First-principles data

At the r2SCAN+rVV10 level, the removal of one surface atom as SiCl4(g) on initially bare 4H-SiC(11-20) after adsorption of 14.9 Cl per nm² (simulation cell with a 1.07 nm² cross-section parallel to the surface) (remark: not checked against measurements; a rebuilt layer, which a real surface needn't reach; an upper bound) shows a lowest removal energy found among the sites, with any ligands supplied by the surface of 0.41 eV.
According to RPBE//r2SCAN+rVV10, the removal of one surface atom as H2O(g) on initially bare amorphous HfO2, after adsorbing 10.0 HCl per nm² (1.20 nm² cell) (remark: not checked against measurements; a rebuilt layer, which a real surface needn't reach; an upper bound; one patch of a glass that a learned potential made) has a lowest removal energy found among the sites, with any ligands supplied by the surface of 0.42 eV.
According to r2SCAN+rVV10, the removal of one surface atom as RuI4(g) on Ru(10-10) + 6.5 I/nm² (adsorbed on the bare surface) (simulation cell with a 0.92 nm² cross-section parallel to the surface) (remark: not checked against measurements; an upper bound; its electronic state is in doubt; r2SCAN+rVV10's magnetism here may be an artefact) has a lowest removal energy found among the sites, with any ligands supplied by the surface of 10.93 eV.
At the r2SCAN+rVV10 level, the removal of one surface atom as GeBr4(g) on previously adsorbate-free (110) face of rutile-structure GeO2 in which 2 bromine atoms take the place of each of 3.7 oxygen atoms per nm² (simulation cell with a 1.07 nm² cross-section parallel to the surface) (remark: not checked against measurements; a rebuilt layer, which a real surface needn't reach; an upper bound; sensitive to the slab's thickness; this coverage is unstable against its neighbours, or a lower structure was missed) shows a lowest removal energy found among the sites, with any ligands supplied by the surface of 1.07 eV.
According to HSE06//r2SCAN+rVV10, the removal of one surface atom as TiF4(g) on fluorinated TiO2(anatase)(101), 5.2 terminal / 5.2 bridging F per nm², with 3.4 O per nm² replaced by 2 F each (simulation cell with a 1.16 nm² cross-section parallel to the surface) (remark: not checked against measurements; a rebuilt layer, which a real surface needn't reach; an upper bound) has a lowest removal energy found among the sites, with any ligands supplied by the surface of 1.16 eV.
At the HSE06//r2SCAN+rVV10 level, the removal of one surface atom as GaCl3(g) on GaN (10-10) surface, bare before adsorption, with 6.1 × 10¹⁴ Cl atoms/cm² adsorbed (simulation cell with a 0.99 nm² cross-section parallel to the surface) (remark: not checked against measurements; a rebuilt layer, which a real surface needn't reach; an upper bound) shows a lowest removal energy found among the sites, with any ligands supplied by the surface of 2.50 eV.
According to HSE06//r2SCAN+rVV10, the removal of one surface atom as GeBr(g) on germanium (111), monolayer hydrogen-terminated (one H per top Ge atom), after 0.8 H per nm² are replaced by bromine (simulation cell with a 1.25 nm² cross-section parallel to the surface) (remark: not checked against measurements; an upper bound) has a lowest removal energy found among the sites, with any ligands supplied by the surface of 4.83 eV.
According to rev-vdW-DF2//r2SCAN+rVV10, the removal of one surface atom as AsCl3(g) on pristine GaAs(110) after adsorption of 2.2 HCl/nm² (simulation cell with a 1.35 nm² cross-section parallel to the surface) (remark: not checked against measurements; an upper bound) has a lowest removal energy found among the sites, with any ligands supplied by the surface of 4.95 eV.
At the r2SCAN+rVV10 level, the removal of one surface atom as AgO(g) on Ag(111) + 27.8 O/nm² (adsorbed on the bare surface) (simulation cell with a 0.86 nm² cross-section parallel to the surface) (remark: not checked against measurements; a rebuilt layer, which a real surface needn't reach; an upper bound; the slab may be too thin) shows a lowest removal energy found among the sites, with any ligands supplied by the surface of 4.78 eV.